Calculations on the reaction O-H* + HfCp(OMe)3 → O-Hf(OMe)3* + CpH (HfCp(OMe)3 = (cyclopentadienyl)trimethoxohafnium) on amorphous Al2O3 with 7.2 OH per 100 Å² of surface (1.11 nm² supercell) with r2SCAN+rVV10 (remark: crowded by its periodic images; one patch of a glass that a learned potential made; other bonds change too; the slab has a lower form) yield a H–C separation at the saddle point for the bond that forms of 1.33 angstrom, a Hf–O separation at the saddle point for the bond that forms of 2.24 angstrom, a dTS(O–H) of the bond cleaved in the reaction of 1.30 angstrom and a lower bound on the magnitude of the imaginary vibrational frequency at the transition state of 889 1/cm.
With RPBE//rev-vdW-DF2, we obtain for the reaction Ti(NH)F2* + H* → Ti(NH)F* + HF* on N/Ti-terminated TiN(100) (remark: freeing the products takes more than this barrier; a reactant or product has no intact minimum) a barrier height from the separately adsorbed reactants of 1.95 eV.
With HSE06 hybrid DFT, we obtain for the vacancy-vacancy pair (V_Hf–V_O) in ferroelectric orthorhombic HfO2 (charge -1, spin 1/2, on the O site with 3 Hf at a mean 2.10 Å, about C1 symmetry, nucleus: O with 3 Hf at 2.08 to 2.71 Å and 1 O at 2.22 Å, with the most spin) (remark: this charge is never the stable one; the electron may be partly the host's own) a principal component of A(¹⁷O) with the smallest absolute value of 64.1 MHz, an intermediate-magnitude principal value of the ¹⁷O hyperfine tensor of 65.9 MHz, a ¹⁷O A-tensor eigenvalue of largest magnitude of -262 MHz and a core-polarization contribution to the ¹⁷O isotropic hyperfine coupling constant of 93.8 MHz.
Calculations on the surface reaction MoOF4(ads) + Al(ads) → MoOF3(ads) + AlF(ads) on Mo(110) with RPBE//rev-vdW-DF2 (remark: this method puts whole depositions too far uphill) yield a reaction energy with each species adsorbed separately of -1.74 eV.
With RPBE//r2SCAN+rVV10, we obtain for the etch reaction InF3(s) + pyridine(g) → InF3(py)(g) (py = pyridine) of InF3 in its bulk form in R-3c (remark: only r2SCAN+rVV10 has a lab check's verdict) an overall reaction energy, normalized per atom removed of 0.74 eV.
With TASK on r2SCAN+rVV10 geometries, we obtain for a shorted SrRuO3(001)/PbTiO3(001)/SrRuO3(001) MFM stack (tetragonal P4mm ferroelectric, RuO2 electrode termination) (abrupt interfaces, cubic perovskite SrRuO3 strained to match a single-domain, PbO-terminated film of 17 cation planes, biaxial film strain -3%) (remark: the same calculation in r2SCAN+rVV10 missed its lab check; sensitive to spin; carriers spilled into the film in r2SCAN+rVV10, so barriers and fields reflect a pinned band edge, not the interface; includes any change in the interface's bonding) a change in electron barrier height on polarisation reversal (pointing away from the electrode minus towards it) of 2.34 eV.
With CCSD(T)//ωB97X-D3(BJ), we obtain for the gas-phase dissociative ionization e⁻ + P(tBu) → P + tBu⁺ + 2 e⁻ (remark: not checked against measurements) a thermodynamic threshold energy at 0 K of 9.18 eV.
Calculations on the reaction triazole → C2H2N3* + H* (by N-H scission; triazole = 1,2,4-triazole) on Cu(111) (clean surface) (0.88 nm² supercell) with r2SCAN+rVV10 yield a Bader charge of the reacting N atom at the transition state of -0.80 e and a Bader charge of the reacting H atom at the transition state of 0.07 e.
Calculations on a-SiO2 (free OH termination) + 0.7 HCl(ads)/nm² in a rearranged geometry (1.45 nm² surface cell) with r2SCAN+rVV10 (remark: a rebuilt layer, which a real surface needn't reach; from a provisional projection; one patch of a glass that a learned potential made) yield an ICOHP_avg,before of retained O–Si back bonds for surface O that ends up bonded to 1 added H of -8.16 eV and a post-modification mean ICOHP of surviving back bonds to Si at surface O bonded to 1 added H of -8.86 eV.
With HSE06+rVV10 on r2SCAN+rVV10 geometries, we obtain for Mg adatom on free-standing monovacancy graphene (one C atom missing) (remark: not checked against measurements) a barrier to cross the sheet from its landing position of 2.92 eV.
Calculations on the O-H pair (O_N–H_i) in Si2N2O in No. 36 (charge 0, C1 symmetry, local vibrational mode: the highest of 2, mainly a stretch of Si-H) with PBEsol at r2SCAN's lattice yield an ω_harm of 2274 1/cm.
Calculations on a short-circuited metal-insulator-metal stack (metal: Al(111), insulator: wurtzite ZnO(0001)) (8 cation planes thick, fcc Al strained to fit the film, single domain, planes counted from the interface that the polarization points away from) with r2SCAN+rVV10 (remark: not checked against measurements; an electrode reconstructed; an interface reacted) yield a PDOS of cation plane 1 at the Fermi level of 0.19 per eV per cation, a PDOS of cation plane 2 at the Fermi level of 0.019 per eV per cation, a PDOS of cation plane 3 at the Fermi level of 0.0067 per eV per cation, a PDOS of cation plane 4 at the Fermi level of 0.0040 per eV per cation, a PDOS of cation plane 5 at the Fermi level of 0.0030 per eV per cation and a PDOS of cation plane 6 at the Fermi level of 0.0069 per eV per cation.
Calculations on an additional ruthenium atom in the amorphous Ta3N5 matrix (q = +2, average of the lowest-energy sites of the cells) with r2SCAN meta-GGA (remark: this method missed its lab check; a learned potential made the glass) yield a minimum interatomic distance to Ru of 1.99 angstrom.
With LC-ωPBE-D3(BJ)/SMD//B3LYP-D4, we obtain for Ge–Si bond cleavage in Ge(GeH3)(SiH3)(OH)-SiH3 (a cluster model of SiGe) by OH⁻ in aqueous solution (adduct-free direct alternative to the lowest reaction path identified, at 1 M etchant with 3 more explicit waters) (remark: this method missed its lab check; rough, as a constrained structure stands in for a saddle; ωB97M-V's barriers for Ge and SiGe are far above those from measured etch rates) a Gibbs energy of activation at 25 °C taken as the largest increase from the reactants or any preceding minimum of 104.0 kJ mol⁻¹.
Calculations on CH3O* → CH3* + O* on Ru(10-15) with harmonic transition-state theory on rev-vdW-DF2 (remark: this method missed its lab check on barriers) yield a log10 of the rate constant of the forward reaction in s⁻¹ at 200 °C of -1.1, a log10 of the rate constant of the forward reaction in s⁻¹ at 300 °C of 1.4, a log10 of the rate constant of the forward reaction in s⁻¹ at 400 °C of 3.2 and a log10 of the reverse rate constant in s⁻¹ at 300 °C, per site at unit coverages of -7.3.
With LAK on r2SCAN geometries, we obtain for an O atom (bonded to 1 In, 1 Ga and 1 Zn; 2.84 Å from the defect) at an O vacancy holding one H (charge -1; as H on metal; the missing O was bonded to 3 In and 1 Zn; nearest metals Zn at 1.5 Å, Zn at 1.7 Å, Zn at 1.8 Å, Zn at 2.4 Å and Zn at 3.2 Å) in am-InGaZnO4 (remark: such values missed their lab check; a learned potential made the glass; metals trap two of the electrons, and in HSE06 such forms are almost never as stable as charge +1; includes a lasting rearrangement of the glass) a C_Q(¹⁷O) of -3.56 MHz.
Calculations on the As-H pair (As_Si–H_i) in 4H-SiC (4H polytype, charge +1, spin 1/2, on the quasi-cubic site of Si, about Cs symmetry, nucleus: Si with 4 C at 1.87 Å and 1 H at 1.94 Å, 3.26 Å from the atom with the most spin) with r2SCAN on HSE06 geometries (remark: this charge is never the stable one) yield a spin density integrated over the atom's Voronoi cell of 0.021 electrons.
With harmonic transition-state theory on r2SCAN+rVV10//rev-vdW-DF2, we obtain for SiCl2F2* → SiCl2F* + F* on the Si-terminated tetragonal WSi2(112) surface (remark: the same calculation in rev-vdW-DF2 missed its lab check on barriers) a log10 of the rate constant of the forward reaction in s⁻¹ at 200 °C of 1.5, a log10 of the rate constant of the forward reaction in s⁻¹ at 300 °C of 3.4, a log10 of the rate constant of the forward reaction in s⁻¹ at 400 °C of 4.7, a log10 of the reverse rate constant in s⁻¹ at 300 °C, per site at unit coverages of -7.8 and a log10 γ at 300 °C, γ = reaction probability per gas-surface collision of -10.0.
Calculations on gaseous RhBr4 (name: rhodium tetrabromide) with ωB97M-V//ωB97X-D3(BJ) yield a multiplicity of the electronic ground state of 2.
Calculations on scandium-doped zinc blende GaN, 16.7 at.% on the cation sublattice (zero stress, one Ga40Sc8N48 special quasirandom structure (SQS)) with DFT (PBEsol) (remark: not checked against measurements) yield an energy referenced to the wurtzite polymorph of 18.2 meV per formula unit.
Calculations on the fragmentation of surface-bound SiFN(CH3)2 into surface-bound N(CH3)2 and SiF on the Si-terminated (021) plane of C49-type TiSi2 (a shortest, b longest) with harmonic transition-state theory on rev-vdW-DF2 (remark: this method missed its lab check on barriers) yield a log10 of the rate constant of the forward reaction in s⁻¹ at 200 °C of 11.1, a log10 of the rate constant of the forward reaction in s⁻¹ at 300 °C of 11.5, a log10 of the rate constant of the forward reaction in s⁻¹ at 400 °C of 11.8 and a log10 of the reverse rate constant in s⁻¹ at 300 °C, per site at unit coverages of 7.8.
With HSE06 on r2SCAN geometries, we obtain for a Zn atom (bonded to 5 O; 3.76 Å from the defect) at an O vacancy holding one H (charge +1; as H on metal; the missing O was bonded to 2 Ga and 1 Zn; nearest metals Zn at 1.9 Å, Ga at 1.9 Å, Ga at 1.9 Å, Ga at 3.2 Å and Ga at 3.4 Å) in a-InGaZnO (In:Ga:Zn = 1:1:4) (remark: such values missed their lab check; a learned potential made the glass) a ⁶⁷Zn NMR quadrupolar coupling parameter C_Q of 15.2 MHz.
With ωB97M-V//PBE0-D3(BJ), we obtain for the gas-phase reaction Ge(dmamp)2 + HF → GeF(dmamp) + Hdmamp (dmamp: 1-dimethylamino-2-methyl-2-propoxo) (remark: not checked against measurements) a ΔrH(298 K) of -33.2 kJ mol⁻¹, a reaction Gibbs energy, ΔrG, at T = 298 K and p = 1 bar of -51 kJ mol⁻¹, a reaction Gibbs energy, ΔrG, at T = 500 K and p = 1 bar of -65 kJ mol⁻¹ and a reaction Gibbs energy, ΔrG, at T = 700 K and p = 1 bar of -78 kJ mol⁻¹.
With ωB97M-V/SMD//B3LYP-D4, we obtain for Si-N bond scission by aqueous HF in Si(NH2)2F-NHSiH3 (a model cluster for Si3N4) (6 additional explicit H₂O, etchant at 1 mol L⁻¹, associative reaction path) (remark: this method missed its lab check; probably overstates the barrier, as another protonated group would leave first; ωB97M-V's Si-N barriers are far below those from measured etch rates) a Gibbs energy of activation at 25 °C taken as the largest increase from the reactants or any preceding minimum of 53.0 kJ mol⁻¹ and a log10 k (Eyring, per bond, k in s⁻¹, 25 °C, 1 M etchant) of 3.5.